- SiH2CH2CHCH2 on Ni-terminated δ-Ni2Si(100), indexed with b < a < c: rev-vdW-DF2 shortest C–Ni bond length between adsorbate and surface 2.03 Å, shortest Si–Ni bond length between adsorbate and surface 2.25 Å, shortest silicon-silicon bond from adsorbate to surface 2.84 Å, shortest H–Ni bond length between adsorbate and surface 1.64 Å, longest intra-adsorbate C-C bond length 1.51 Å, intramolecular C–Si bond length of the adsorbed species 1.91 Å